DFT results

Calculations on the appearance of Br⁺ from gaseous SiFClBrI under electron impact (co-products: SiFClI + 2 e⁻) with CCSD(T)//ωB97X-D3(BJ) (remark: not checked against measurements) yield a thermodynamic threshold (T = 0 K) of 15.58 eV.
With one-shot HSE06 on r²SCAN+rVV10 orbitals and geometries, we obtain for a free-standing (011) slab of polar orthorhombic (Pca21) Hf0.5Zr0.5O2 with 8 cation layers (polar axis c, Hf and Zr in alternate planes, with 1 × (O replaced by N on the positive face and O replaced by F on the negative face) per 37 Å² cell) (remark: this method missed its lab check; the k-mesh can miss a band edge) an ionisation energy I from bulk E_v at the surface with positive bound charge of 7.13 eV and an ionization energy from the bulk VBM at the negative polar surface of 7.31 eV.
Calculations on the reaction HfCp(NMe2)3 → C11H22HfN3* + H* (by C-H scission; HfCp(NMe2)3 = (cyclopentadienyl)tris(dimethylamido)hafnium) at a full inhibitor layer of benzenethiol (bound by PhSH → C6H5S* + ½ H2; 5.4 per nm²) on clean copper (111) surface (in-plane cell area 1.48 nm², pressure of the gas 10 Pa) with transition-state theory on r²SCAN+rVV10 (remark: not checked against measurements; a surface atom is drawn up, over an unknown barrier; from a constrained structure, not a true saddle; its electronic state is in doubt; with estimated vibrations) yield a log10 of the forward prefactor in s⁻¹ at 250 °C, with the adsorbed state as the initial state of 12.7 and a lg(k/s⁻¹) for the reaction starting from the adsorbed state, 250 °C of -23.5.
Calculations on Cr on Ru's site in RuAl (space group Pm-3m) with r²SCAN + defect scattering theory (remark: not checked against measurements) yield a residual resistivity per atomic percent in the dilute limit of 4.63 μΩ cm per at.%.
With a collision-limit estimate on CCSD(T)//PBE0-D3(BJ), we obtain for the gas-phase reaction GeMe3(acac) → GeMe2(acac) + Me (acac: acetylacetonato) (remark: not checked against measurements) a log10 of an upper bound on the high-pressure rate constant in s⁻¹ at 200 °C of -8.6, a log10 of an upper bound on the high-pressure rate constant in s⁻¹ at 300 °C of -4.0 and a log10 of an upper bound on the high-pressure rate constant in s⁻¹ at 400 °C of -0.8.
With r²SCAN+rVV10//rev-vdW-DF2, we obtain for the sublimation Cu3(C5ClF6N2)3(s) → Cu3(C5ClF6N2)3(g) (C5ClF6N2 has SMILES FC(F)(F)c1n[n-]c(C(F)(F)F)c1Cl) (crystalline molecular solid, P-1, 2 formula units per primitive unit cell, crystallographic disorder removed in the model) (remark: the same calculation in rev-vdW-DF2 missed its lab check on differences between like compounds) a static sublimation energy without vibrational contributions of 208.7 kJ/mol and a molar enthalpy of sublimation at T = 298 K, taken as the electronic sublimation energy minus 2RT of 203.8 kJ/mol.
Calculations on an O atom (bonded to 4 Zn at 1.92 to 2.03 Å) in amorphous indium-zinc oxide (1:5 In:Zn) (no defects, quench #2) with r2SCAN (remark: such values missed their lab check; a learned potential made the glass) yield a nuclear quadrupole coupling constant C_Q of ¹⁷O of -2.27 MHz and a η_Q of 0.57.
Calculations on the decomposition of *SiH3SiH2SiH2 to *SiH3SiH2 and *SiH2 over ScSi(010) terminated by both Sc and Si (lattice constants c < a < b) with rev-vdW-DF2 (remark: this method missed its lab check; the program warned about an electronic state) yield a forward barrier E_a,fwd, referenced to the adsorbed reactant of 0.58 eV.
With r2SCAN, we obtain for Fe-substituted Pbca ZrO2 (antipolar orthorhombic), Fe/(all cations) = 6.25%, compensating O vacancy site fraction = 1.56% (relaxed lattice parameters and positions (zero stress), one Zr30Fe2O63 SQS, no configurational averaging) (remark: not checked against measurements) an energy relative to the polar o-phase (Pca2_1) of -1.7 meV per formula unit.
With RPBE//rev-vdW-DF2, we obtain for the reaction NH2* + O* → NH* + OH* on Mo(111) an activation energy relative to the separately adsorbed reactants of 0.75 eV.
With CCSD(T)//ωB97X-D3(BJ), we obtain for gaseous Ni(MeCp) (name: (methylcyclopentadienyl)nickel) a first vertical ionization energy of 6.70 eV.
Calculations on an F atom (bonded to Al of the surface; F-surface Al 1.68 Å) of reacted SF6 (split into F3S (on N) and 3 × F (on Al)) on bare AlN(10-10) (coverage 1.08 per nm²) with r²SCAN+rVV10 (remark: other products may be lower) yield a z − z(top heavy atom of the adsorbate-free surface) of 1.7 angstrom.
With PBE0-D3(BJ) on r²SCAN+rVV10 geometries, we obtain for one N2 molecule in amorphous SiO2 (densified) (lowest-energy site in one cell, centered 2.56 Å from the nearest atom of the pristine glass, shortest contact N–O 2.74 Å) (remark: not checked against measurements; the glass is a bond-switching model) an energy of solution from the gas phase (negative if energetically favourable) of 0.06 eV.
Calculations on an O vacancy (charge +1; the missing O was bonded to 3 In and 1 Zn; nearest metals In at 1.7 Å, Zn at 2.4 Å, In at 2.7 Å, In at 2.9 Å and In at 2.9 Å) in amorphous indium-zinc oxide (5:1 In:Zn) with LAK on r²SCAN geometries (remark: not checked against measurements; a learned potential made the glass; it may ionize in a larger cell; this form is never the stable one in HSE06) yield a second-moment width √M_2 of the full In, Ga and H ESR hyperfine envelope of 427.6 mT, a standard deviation of the full EPR spectrum due to In, Ga and H hyperfine splittings excluding the largest-contributing nucleus of 44.0 mT and a fractional spin participation ratio in a supercell of approximately 170 atoms of 0.054.
With DD-r²SCAN, we obtain for Ru replacing Ga (RuGa) in hexagonal gallium mononitride (N↑ − N↓ equivalent to 1 μB at q = 0 and 2 μB at q = -1, higher-lying local minimum at q = -1) (remark: a lower electronic state was found; such values missed their lab check) a vertical photoionisation energy for electron release from charge state -1 of 1.15 eV and an E_em for hole capture at q = -1 (vertical, if radiative) of 2.54 eV.
Calculations on acid hydrolysis of the Si–O bond in the SiO2 cluster model Si(OH)3-OSiH3 by aqueous H3O⁺ (1 further explicit water, etchant at 1 mol/L, associative path) with ωB97M-V/C-PCM//B3LYP-D4 (remark: this method missed its lab check; the change with temperature is unreliable; with so few waters the separated reactants lie too high, so the etchant seems too reactive) yield a log10 of the pseudo-first-order Eyring rate constant per bond in s⁻¹ at 80 °C and 1 mol/L etchant of 1.7 and a log10 of the pseudo-first-order Eyring rate constant per bond in s⁻¹ at 160 °C and 1 mol/L etchant of 2.4.